Calculations on a neutral Al vacancy in Ga3AlO6 [Cm] (40-atom cell) with PBE yield a mean outward relaxation of the nearest neighbours around the defect of 0.254 Å and a maximum atomic displacement in the host lattice of 0.460 Å.
With PBE+D3(BJ), we obtain for Bi_Se⁰ (3-fold site) in Bi3Te2Se [P3m1] (36 atoms per supercell) a mean outward relaxation of the nearest neighbours around the defect of 0.032 Å and a maximum atomic displacement in the host lattice of 0.137 Å.
With LDA, we obtain for a neutral Ti vacancy in KLaTi2O6 [P4/mmm] (40-atom cell) a mean outward relaxation of the nearest neighbours around the defect of 0.097 Å and a maximum atomic displacement in the host lattice of 0.180 Å.
With PBE, we obtain for V_Ge⁰ (site 3 of 4) in ordered Sn0.375Ge0.625 [Amm2] (32 atoms per supercell) a mean outward relaxation of the nearest neighbours around the defect of -0.378 Å and a maximum atomic displacement in the host lattice of 0.526 Å.
With PBEsol, we obtain for V_Nb⁰ (site 2 of 3) in ordered Ta0.5Nb0.5P [Cm] (36 atoms per supercell) a mean outward relaxation of the nearest neighbours around the defect of -0.055 Å and a maximum atomic displacement in the host lattice of 0.093 Å.
Calculations on V_Ta⁰ in CaTaFe4 [F-43m] (24 atoms per supercell) with PBEsol yield a mean outward relaxation of the nearest neighbours around the defect of 0.021 Å and a maximum atomic displacement in the host lattice of 0.488 Å.
Calculations on a neutral Al vacancy (next to 1 Al and 3 Te) in Al2TeSe [R3m] (52-atom cell) with PBE+D3(BJ) yield a mean outward relaxation of the nearest neighbours around the defect of -0.694 Å and a maximum atomic displacement in the host lattice of 1.168 Å.
With PBEsol, we obtain for V_Zn⁰ (site 2 of 2) in CdHg3Zn2Te6 [P3m1] (36 atoms per supercell) a mean outward relaxation of the nearest neighbours around the defect of -0.110 Å and a maximum atomic displacement in the host lattice of 0.427 Å.
Calculations on a neutral Mo-on-Re antisite in MoReS4 [Pmma] (24-atom cell) with PBE+D3(BJ) yield a mean outward relaxation of the nearest neighbours around the defect of 0.009 Å and a maximum atomic displacement in the host lattice of 0.087 Å.
Calculations on Al_As⁰ in ordered In0.5Al0.5As0.5P0.5 [Pmm2] (32 atoms per supercell) with PBEsol yield a mean outward relaxation of the nearest neighbours around the defect of 0.033 Å and a maximum atomic displacement in the host lattice of 0.315 Å.
With PBE, we obtain for V_Ni⁰ (next to 2 Co, 8 Fe and 2 Ni) in Fe4CoNi3 [Cmmm] (32 atoms per supercell) a mean outward relaxation of the nearest neighbours around the defect of -0.018 Å and a maximum atomic displacement in the host lattice of 0.040 Å.
Calculations on V_Ni⁰ in MnP-type nickel monosilicide [Pnma] (32 atoms per supercell) with PBE yield a mean outward relaxation of the nearest neighbours around the defect of -0.048 Å and a maximum atomic displacement in the host lattice of 0.162 Å.
Calculations on V_Cs⁰ in Cs2AgBiF6 [Fm-3m] (30 atoms per supercell) with r²SCAN yield a mean outward relaxation of the nearest neighbours around the defect of 0.105 Å and a maximum atomic displacement in the host lattice of 0.164 Å.
Calculations on V_As⁰ (site 1 of 4) in ordered AlP0.2As0.8 [R3m] (40 atoms per supercell) with PBEsol yield a mean outward relaxation of the nearest neighbours around the defect of -0.250 Å and a maximum atomic displacement in the host lattice of 0.530 Å.
With PBEsol, we obtain for a neutral Si-on-Ge antisite in GeSi7 [R3] (32-atom cell) a mean outward relaxation of the nearest neighbours around the defect of -0.045 Å and a maximum atomic displacement in the host lattice of 0.057 Å.
With PBEsol, we obtain for V_As⁰ (next to 2 Al and 2 Ga) in ordered Ga0.8Al0.2As [Imm2] (30 atoms per supercell) a mean outward relaxation of the nearest neighbours around the defect of -0.298 Å and a maximum atomic displacement in the host lattice of 0.343 Å.